With r²SCAN, we obtain for the (100) surface of ScZr4N (C2/c) an Ead of H using r²SCAN of -1.32 eV.

Calculations on the (001) Hf3Ge2 surface (P4/mbm) (slab: large) with r²SCAN yield an Ead of H using r²SCAN of -1.18 eV.

Calculations on SrAg4Ga8 (I4/mmm) with r²SCAN (remark: −0.32 eV on another face) yield an Ead of H using r²SCAN of -0.091 eV.

With r²SCAN, we obtain for the (11-20) CuSiAsTe surface (R3m) an Ead of H using r²SCAN of -0.75 eV.

With r²SCAN, we obtain for the (111) Mn2Fe21B6 surface (Fm-3m) an Ead of H using r²SCAN of -0.719 eV.

Calculations on the (11-2) surface of Ni2Rh3 (C2/m) with r²SCAN yield an Ead of H using r²SCAN of -0.577 eV.

With r²SCAN, we obtain for the (111) IrSn2 surface (Fm-3m) (slab: large) an Ead of H using r²SCAN of -0.36 eV, a DFT-r2SCAN CO adsorption energy of -1.54 eV and a r2SCAN adsorption energy of H relative to that of CO of 1.18 eV.

Calculations on the (001) HfTaSe surface (P4/nmm) with r²SCAN yield an Ead of H using r²SCAN of 0.65 eV.

With r²SCAN, we obtain for the (100) Ba5Ag2Au2 surface (Cmce) an Ead of H using r²SCAN of -0.53 eV, an Ead of S using r²SCAN of -2.70 eV and an E_ads(H) − E_ads(S) (r2SCAN) of 2.17 eV.

With r²SCAN, we obtain for the (10-11) TmZnAlGe2 surface (P3m1) (slab: large) an Ead of H using r²SCAN of -0.182 eV.

Calculations on the (130) ZrTi2S surface (Cmcm) with r²SCAN yield an Ead of H using r²SCAN of -1.30 eV, a DFT-r2SCAN OH adsorption energy of -2.633 eV and a r2SCAN adsorption energy of H relative to that of OH of 1.33 eV.

With r²SCAN, we obtain for Pd4Cu3Si (I4/mmm) an Ead of H using r²SCAN of -0.44 eV, an Ead of O using r²SCAN of -0.06 eV and an E_ads(H) − E_ads(O) (r2SCAN) of -0.39 eV.